First-principles data

We ran HSE06 (relaxed in HSE06) + transition-state theory with r2SCAN prefactors on interstitial H in amorphous In-Hf-Zn-O with an In:Hf:Zn atomic ratio of 3:1:2 (averaged over sites) (remark: a learned potential made the glass; not checked against measurements; in r2SCAN it would probably ionise first at some sites) and found that its log10(rate/s⁻¹) at T = 100 °C, hydroxyl formation from H bound to metal, lowest-barrier hop, defect charge -1 is -0.3, its log10(rate/s⁻¹) at T = 250 °C, hydroxyl formation from H bound to metal, lowest-barrier hop, defect charge -1 is 3.5 and its log10(rate/s⁻¹) at T = 400 °C, hydroxyl formation from H bound to metal, lowest-barrier hop, defect charge -1 is 5.7.
We ran r2SCAN + transition-state theory on V_O in a-In-Hf-O (In:Hf = 5:1) (averaged over sites) (remark: a learned potential made the glass; not checked against measurements; leaves out hops that are too fast for the theory, which lowers the mean) and found that its lg(k/s⁻¹) of lowest-barrier vacancy hopping at 100 °C in charge state +2 is 4.8, its lg(k/s⁻¹) of lowest-barrier vacancy hopping at 250 °C in charge state +2 is 7.0 and its lg(k/s⁻¹) of lowest-barrier vacancy hopping at 400 °C in charge state +2 is 8.1.